When ScZn<sub>3</sub>(0001) surface (P6<sub>3</sub>/mmc) (film thickness 6.6 Å) is calculated with AM05, the work function is 3.37 eV.
We ran DFT (LDA) on rock-salt ZrN(1 1 0) surface (Fm-3m) (film thickness 11.2 Å) and found that its work function is 3.19 eV. When ZrN (Fm-3m) is measured, the work function is 3.9 eV.
We ran DFT-r2SCAN on a two-dimensional structure of HfZrS<sub>2</sub>Te<sub>2</sub> (Pm) (2-layer) and found that its work function is 4.72 eV.
We ran DFT-PBEsol on the (100) surface of Ca2Au2Pb (P4/mbm) (7.9 Å film) and found that its work function is 3.28 eV.